Computed values

Formula	Symmetry	Case	Theory	Result
Mg₂La₃YO₈	Amm2	-	TASK	median ħω of optical transitions 9.801 eV
lead sulphide	Amm2	-	r2SCAN+rVV10	median ħω of optical transitions 3.396 eV
anatase titanium(IV) oxide	-	-0.5% uniaxial strain along [100]	MS0	median ħω of optical transitions 6.099 eV; strain energy 0.287 meV/atom; σ (uniaxial, tension positive) -1.377 GPa
BaSrBi2O6	Cm	-	LAK	median ħω of optical transitions 4.199 eV